The band of the O-H stretch of weakly hydrogen-bonded OH bonded to Si (one mode per cell) at the reacting site after the step O-HfCl3* + N2H4 → O-HfCl2(NHNH2)* + HCl (earlier: HfCl4 binds at O-H and loses Cl as HCl) on α-cristobalite SiO2(101) with 4.9 single silanols per nm² (1.6 nm² cell) was studied in rev-vdW-DF2 (remark: such values missed their lab check in r2SCAN+rVV10; the product may have lower forms), where its harmonic wavenumber equals 3606 cm^-1.

Within rev-vdW-DF2, the band of the Ge-H stretch of GeH bonded to Ge and two Si (one mode per cell) at the reacting site after the step PH3(g) → PH2* + H* (at the two atoms of one dimer (bare Ge and bare Ge)) on (2×1) reconstruction of clean Si(001) (simulation cell of 2.4 nm²) (remark: the product may have lower forms) is found to have a harmonic wavenumber of 1985 cm^-1.